Computed values

ωB97M(2) with measured sublimation enthalpies predicts that the reaction MoCl5(g) + 5/2 H2(g) → Mo(s) + 5 HCl(g) (remark: the same calculation in ωB97M-V missed its lab check) has a reaction enthalpy at 298 K of -0.66 eV.

ωB97M(2) with measured sublimation enthalpies gives the reaction Ru(CH2CHCHCH2)(PhEt)(g) + 32 O3(g) → Ru(s) + 12 CO2(g) + 32 O2(g) + 8 H2O(g) (PhEt: ethylbenzene) (remark: the same calculation in ωB97M-V missed its lab check) a reaction enthalpy at 298 K of -128.70 eV.

ωB97M(2) with measured sublimation enthalpies gives the reaction Rh(acac)(CO)2(g) + 3/4 chd(g) → Rh(s) + 5/4 C6H6(g) + 4 CO(g) + 11/4 H2(g) (acac: acetylacetonate, chd: 1,3-cyclohexadiene) (remark: the same calculation in ωB97M-V missed its lab check) a reaction enthalpy at 298 K of 2.60 eV.

ωB97M(2) with measured sublimation enthalpies predicts that the reaction Ir(MeCp)(cod)(g) + 9/2 CH3CH(CH3)OH(g) → Ir(s) + 9/2 CH3C(CH3)O(g) + 7 C2H4(g) (cod: 1,5-cyclooctadiene) (remark: the same calculation in ωB97M-V missed its lab check) has a reaction enthalpy at 298 K of 5.63 eV.